First-principles data

Crystal, Case, Theory, Remark, "ε(-1/-2) − E_VBM, In0.5Ga0.5As [eV]"
Ga vacancy with added H near the interface of Al2O3 on As-terminated In0.5Ga0.5As(001), "top interface Al2O3/In0.5Ga0.5As(001) with As termination, no. 1, 5.4 Å on the In0.5Ga0.5As side", DFT-r2SCAN, one site in one model; a metastable level in HSE06; the same calculation in HSE06 missed its lab check, 0.08